First-principles data

formula & space group & system & theory & result \\
\hline
Ti3Ru2Sn3 & P-62m & (10-10) surface, 18.8 Å film & HSE06 & theoretical band gap 0.00 eV \\
Mg4Sn3 & Immm & (001) surface, 11.3 Å film & r2SCAN & average distance from each atom to its closest neighbor 3.098 angstrom; extent of the slab's atomic coordinates along the surface normal 9.536 angstrom; minimum nearest-neighbour distance 3.057 angstrom \\